Formula; Symmetry; Case; Theory; Remark; Result
Na8GeAs4; Fd-3m; germanium on the arsenic site (Ge(As)); r2SCAN with HSE06 band edges; further charges may be stable; "(+/0) level relative to the valence band maximum 0.34 eV; donor ionization energy (+/0) 0.37 eV"
BeGeP2; I-42d; substitutional cobalt impurity at the germanium site (Co(Ge)); HSE06 hybrid DFT; -; "acceptor ionization energy (0/-) 0.26 eV; (0/-) level's depth below the conduction band minimum 1.36 eV; (-/2-) level relative to the valence band maximum 0.83 eV; (-/2-) level's depth below the conduction band minimum 0.79 eV"
IrSb2; P21/c; substitutional tellurium impurity at the antimony site (Te(Sb)), site 4e at 0.16 0.64 0.32; HSE06 hybrid DFT; further charges may be stable; "(+/-) level relative to the valence band maximum 0.47 eV; (+/-) level's depth below the conduction band minimum 0.29 eV"
InGa2Sb3; Cc; Sb vacancy, site 4a at 0.37 0.41 0.11; r2SCAN+rVV10 with HSE06 band edges; -; "(-/2-) level relative to the valence band maximum 0.36 eV; (-/2-) level's depth below the conduction band minimum 0.28 eV; (2-/3-) level relative to the valence band maximum 0.51 eV; (2-/3-) level's depth below the conduction band minimum 0.14 eV"
GeAsSe; C2/m; I on Se's site; DD-RSH-CAM; -; "(+/0) level relative to the valence band maximum 0.80 eV; donor ionization energy (+/0) 0.35 eV; acceptor ionization energy (0/-) 1.09 eV; (0/-) level's depth below the conduction band minimum 0.06 eV"
zinc blende Ge0.5Si0.5; -; substitutional iridium impurity at the germanium site (Ir(Ge)); r2SCAN with HSE06 band edges; -; "acceptor ionization energy (0/-) 0.75 eV; (0/-) level's depth below the conduction band minimum 0.34 eV"
m-ZrO2; -; substitutional gallium impurity at the zirconium site neighboring a substitutional titanium impurity at the zirconium site (Ga(Zr)–Ti(Zr)); HSE06 hybrid DFT; "the host may rearrange around Ga_Zr–Ti_Zr(+1); the host may rearrange around Ga_Zr–Ti_Zr(+2); a level of Ga_Zr–Ti_Zr may be missing"; (2+/+) level relative to the valence band maximum 0.33 eV
Al2Ca3As4; C2/c; hydrogen in an interstitial position (H(i)); HSE06 hybrid DFT; -; "(+/-) level relative to the valence band maximum 0.43 eV; (+/-) level's depth below the conduction band minimum 1.30 eV"
ZnPt3O6; Cmmm; Cl on O's site, site 4j at 0 0.15 0.5; HSE06 hybrid DFT; further charges may be stable; "(+/-) level relative to the valence band maximum 1.01 eV; (+/-) level's depth below the conduction band minimum 0.21 eV"
Ca2ThSi8O20; I422; Nb on Th's site; DD-RSH-CAM; -; "acceptor ionization energy (0/-) 6.41 eV; (0/-) level's depth below the conduction band minimum 2.95 eV"
orthorhombic Ta2Bi2CaO9; -; calcium on the bismuth site (Ca(Bi)); r2SCAN with HSE06 band edges; -; "(3+/2+) level relative to the valence band maximum 0.89 eV; (3+/2+) level's depth below the conduction band minimum 3.36 eV"
chalcopyrite AlCuS2; I-42d; substitutional gadolinium impurity at the copper site (Gd(Cu)); r2SCAN with HSE06 band edges; 4f levels left out; "(2+/+) level relative to the valence band maximum 1.77 eV; (2+/+) level's depth below the conduction band minimum 1.39 eV; (+/0) level relative to the valence band maximum 1.89 eV; donor ionization energy (+/0) 1.27 eV; (0/-) level's depth below the conduction band minimum 0.39 eV"